Calculated properties

Within LDA on r²SCAN+rVV10 geometries, a capacitor at V = 0 (film: wurtzite AlN (0001), both electrodes: TiN (111) with Ti termination) (8 cation planes thick, rock-salt TiN strained to fit the film, abrupt single-domain model, with 1/3 N removed for each outermost cation at its top interface, at the top electrode) (remark: the same calculation in r2SCAN+rVV10 missed its lab check; sensitive to spin; includes any change in the interface's bonding) is found to have a change in electron Schottky barrier height on polarization reversal (P away from minus toward the electrode) of -0.64 eV. Within DFT (r2SCAN), interstitial O near the a-Al<sub>2</sub>O<sub>3</sub>/a-InGaZn<sub>4</sub>O<sub>7</sub> interface (0.7 Å into the amorphous Al2O3 from interface 1, bonded to 1 Al + 3 Zn at charge +1, bonded to 1 Al + 1 Ga + 1 Zn at charge -2) (remark: one site in one model; the glass itself may hold the carrier; the defect moves or rebonds away from this site; not converged with the cell's size; its depth differs with its charge; the same calculation in HSE06 missed its lab check) is found to have a (+1/0) charge transition level above the a-InGaZn<sub>4</sub>O<sub>7</sub> VBM of 0.14 eV. the reactant complex of the gas-phase abstraction Cu(iPr-amd) + NH2 → Cu(CH3CH(CH2)NC(CH3)NCH(CH3)CH3) + NH3 (doublet; iPr-amd: N,N'-diisopropylacetamidinate) was studied in PW6B95-D3(BJ)//ωB97X-D3(BJ) (remark: not checked against measurements), where its H(298 K) − ΣH(free reactants, 298 K) equals -236.0 kJ mol⁻¹. Within r²SCAN+rVV10, the etch step (*Sb)2(*SbCl)GaCl → the surface without it + GaCl(g) (GaCl leaving; once the site has reacted with 1 Cl2) on bare GaSb(110) (1.58 nm² cell) (remark: not checked against measurements) is found to have a reaction energy including product desorption of 2.04 eV and an energy to desorb the gaseous product of 1.10 eV. Within DFT (r2SCAN), C at the Σ9 symmetric tilt GB in fcc Ir with boundary plane (114) and tilt axis [1-10] (interstitial dopant, areal concentration 3.19×10¹⁸ m⁻²) (remark: a lower structure may exist) is found to have a nearest-neighbor C-Ir distance (shortest) of 1.97 Å, a q<sub>Bader</sub>(C solute) of -0.55 e and an extra boundary-normal displacement of the grains compared with the clean boundary (positive = expansion) of 0.16 Å. the bond-breaking step HCOOH* → CHOH* + O* on bromine-precovered molybdenum (321), 6.3 Br nm⁻² (A = 1.11 nm²) was studied in RPBE//rev-vdW-DF2 (remark: any barrier to entering the layer is left out), where its energy of the activated complex relative to the reactant in the gas phase equals 0.80 eV. Within ωB97X-D3(BJ), gaseous RuH(C6H6)(PH2) is found to have a dipole moment of 2.96 D. Nitrogen on the gallium site in wurtzite GaN (charge state -2, total spin 1, approximate point group C1) was studied in DD-PBE0 on HSE06 geometries (remark: such values missed their lab check; the state is in doubt; the ground state is unsure; not corrected for spin contamination), where its spin-spin contribution to the zero-field splitting D equals 21253 MHz and its unsigned ZFS E value (electron spin dipolar term only) equals 655 MHz. A chromium atom occupying an aluminum lattice site in alpha-Al<sub>2</sub>O<sub>3</sub> (No. 167) (charge -2, spin 5/2, about C3 symmetry, nucleus: Al with 6 O at 1.78 to 2.02 Å, 3.01 Å from the atom with the most spin, mean of 3 alike) was studied in hybrid DFT (HSE06), where its ²⁷Al C<sub>Q</sub> equals -6.11 MHz, its EFG asymmetry parameter η equals 0.53, its local spin population from Voronoi analysis equals 0.009 electrons, its PAW-sphere p spin population of the atom equals 0.001 electrons and its N<sub>d</sub>↑ − N<sub>d</sub>↓ in the atom's PAW sphere equals 0.002 electrons. Within RPBE on rescaled rev-vdW-DF2 geometries, N ingress at the Al-terminated (110) face of Al<sub>3</sub>Ta (4.3 N/nm² (3/cell), weakest-bound adatom, surface → subsurface (≤ 2.15 Å deep), most stable site of each, rest on the surface) (remark: not checked against measurements) is found to have an overall barrier height excluding zero-point energy of 1.13 eV. Within rev-vdW-DF2, the reaction Ru(cymene)(tmm)* → Ru(cyclo[C(C(CH3)2)CHCHC(CH3)CHCH])(tmm)* + H* on Ru(0001) precovered with 10.1 H per nm² (1.59 nm² cell, cymene: p-cymene, tmm: trimethylenemethane) (remark: this method missed its lab check on clean surfaces' barriers; the search may have missed a lower arrangement of the layer) is found to have a barrier height from the adsorbed reactant to the transition state of 0.19 eV and a ΔE<sub>a</sub>,app (covered − clean), with gas-phase reference states of 0.44 eV. Within hybrid DFT (HSE06), a hydrogen interstitial next to a lanthanum atom occupying a hafnium lattice site in hafnon (HfO<sub>4</sub>Si) (ground-state structure at each charge state q) (remark: the supercell may bias an open shell's anisotropy; not checked against measurements) is found to have a lowest principal value of the force dipole tensor at defect charge q = +1, Fermi level at the top of the valence band (positive when it dilates the crystal) of 22.6 eV, a middle eigenvalue of the elastic dipole tensor, charge state +1, E<sub>F</sub> at the valence band maximum (positive for lattice expansion) of 28.8 eV and a largest principal elastic dipole component, q = +1, Fermi level referenced to and set at the VBM (positive sign for lattice dilation) of 33.1 eV.